Computed values

compound; symmetry; theory; relative energy (fluorite-type polymorph taken as zero) [meV/atom]
HfO2; P42/nmc, No. 137; PBEsol; -23.00